According to HSE06 hybrid DFT, Ga₂GeMgN₄ (Pmn2₁) has a computed band-gap energy of 3.6 eV.

According to r2SCAN meta-GGA, GePa (C2/m) has a computed band-gap energy of 0.0 eV.

At the HSE06 fit to orders, Monte Carlo level, LaMoO3 (Pnma) (transition: Néel) shows a Néel point from a fit to magnetic orders with the HSE06 hybrid functional of 395 K.

According to HSE06, on the structure from r2SCAN+rVV10, of the electrons alone, at long wavelengths, Ge4SiS6 (Cc) has a birefringence at the HSE06 level of 0.176 and an index of refraction calculated with HSE06 of 2.657.

According to r2SCAN meta-GGA, Be₂O₁₄Si₃Sr₄Zr (Cm) has a volume per atom of 13 Å³ per atom.

According to r2SCAN+rVV10, the (100) surface of GeIr₂Te (Pmc2₁) has a surface energy per unit area of 1.1 J m⁻².

At the r2SCAN+rVV10 level, Se₃SiTl (R-3) shows a rigidity modulus of 13 GPa and a Young's modulus E of 35 GPa.

According to HSE06 hybrid DFT, GaLa₃O₆ (Cmc2₁) (temperature: 300) has a κL,c (300 K, BTE, HSE06) of 3.34 W/(m K).

At the r2SCANh level, BaO₆PbTi₂ (P3m1) shows a high-frequency dielectric constant of 5.54, a frequency of the lowest Γ-point optical mode of -62 cm-1 and a maximum phonon frequency ω_max at Γ (with NAC) of 835 cm-1.

According to r2SCAN meta-GGA, BiIr₆Sn₅ (P-6) has a net magnetization of 0.0 Bohr magnetons per atom.

At the HSE06 hybrid DFT level, Au₃Cu₃Se₈Ta₂ (R3m) shows a computed band-gap energy of 1.8 eV.

At the HSE06 hybrid DFT level, NiO₄Ta (I4₁md) (temperature: 300) shows a relative contribution of four-phonon processes to the scattering of heat-carrying modes at 300 K, from the Boltzmann transport equation with HSE06 of 5.2 % and a cutoff MFP giving half of the total lattice thermal conductivity at 300 K by the BTE with the HSE06 hybrid functional of 65.6 nm.

According to r2SCAN+rVV10, Ca9Zr5Sn4N18 (C2/m) has a net magnetization of 0.0 Bohr magnetons per atom.

At the r2SCAN+DMFT at 600 K with no U on the anions, paramagnetic, from the conductivity under 0.5 eV level, cubic O₃SrV shows a plasma energy from the DMFT conductivity integrated up to 0.5 eV of 3.56 eV.

At the r2SCAN+rVV10 level, TiSnSi2Se6 (P-31c) shows a volume per atom of 25 Å³ per atom.

According to r2SCAN meta-GGA, ScPtZn (Cmcm) has a bulk modulus of 133 GPa.